Crystal	Space group	System	Functional	Remark	Result
In3AsS2Se4	Cm	-	r2SCAN+D3(BJ)	-	lowest ω_opt(Γ) (< 0 if imaginary) 14.91 cm⁻¹
NaAg₃HfSe₄	P-43m, no. 215	-	LDA	-	lowest ω_opt(Γ) (< 0 if imaginary) 38.61 cm⁻¹; average high-frequency dielectric constant 6.139; static refractive index n(0) averaged over directions 2.478; double refraction (ne − no) 0.000
delta-AuSn	P63/mmc	+3% uniaxial strain along [1-100], other dimensions held	r²SCAN	-	lowest ω_opt(Γ) (< 0 if imaginary) 41.79 cm⁻¹
Cd₃TeS₂	C2, no. 5	-	PBEsol	-	lowest ω_opt(Γ) (< 0 if imaginary) 23.69 cm⁻¹
In3BN2P2	P-4m2	+0.75% biaxial strain in the (001) plane	HSE06	-	lowest ω_opt(Γ) (< 0 if imaginary) 77.55 cm⁻¹
Rb2NaZnF6	Fm-3m	-	HSE06	-	lowest ω_opt(Γ) (< 0 if imaginary) -444.9 cm⁻¹
Cs₃RbSe₂	P-4m2, no. 115	on the lattice of Cs3RbTe2	r²SCAN	-	lowest ω_opt(Γ) (< 0 if imaginary) 20.56 cm⁻¹; average high-frequency dielectric constant 3.095; static refractive index n(0) averaged over directions 1.759
HfSSe	C2/m, no. 12	-	rVV10	-	lowest ω_opt(Γ) (< 0 if imaginary) 47.88 cm⁻¹
Ba₂V₃O₉	P2₁, no. 4	-1% biaxial strain in the (001) plane	PBEsol	-	lowest ω_opt(Γ) (< 0 if imaginary) 49.76 cm⁻¹
Sr₂Co₂GaGe	P4mm, no. 99	-	HSE06	doubtful: a missing or small moment may come from starting with too little spin, or none	lowest ω_opt(Γ) (< 0 if imaginary) 83.76 cm⁻¹
L12 TiIr3	Pm-3m	+2% biaxial strain in the (001) plane, other dimensions held	r²SCAN	-	lowest ω_opt(Γ) (< 0 if imaginary) 115.4 cm⁻¹
Y2ScInN4	P4/mmm	+3% biaxial strain in the (001) plane, other dimensions held	PBEsol	-	lowest ω_opt(Γ) (< 0 if imaginary) -230.3 cm⁻¹
AgZrTa	Cmme	-	r²SCAN	-	lowest ω_opt(Γ) (< 0 if imaginary) 25.10 cm⁻¹
Ag2InAlO2Se2	P1	-	PBEsol	doubtful: it relaxed to a cell whose proportions differ from the given one's by over 8%	lowest ω_opt(Γ) (< 0 if imaginary) 40.00 cm⁻¹
Ag₅Cu	Pmmm, no. 47	-	HSE06	-	lowest ω_opt(Γ) (< 0 if imaginary) 40.25 cm⁻¹
La₂PtGa	Amm2, no. 38	-	r²SCAN	-	lowest ω_opt(Γ) (< 0 if imaginary) 64.50 cm⁻¹